Simulation summary

## Cd3FeLu4 [P4/mmm]
DFT-LDA results
remark: doubtful: it includes the strain energy of another functional's geometry
energy of formation: -0.23 eV per atom

## Mg2LaSi2 [P-3m1]
optB88-vdW results
volume: 24.6 Å³ per atom

## Ga4BP4Sb [R3m]
vdW-DF2 results
remark: doubtful: it includes the strain energy of another functional's geometry
energy of formation: -0.04 eV per atom

## Fe2Ba3GeO9 [P-3m1]
DFT (PBEsol) results
lowest optical phonon at the zone centre (negative if imaginary): -188.3 cm⁻¹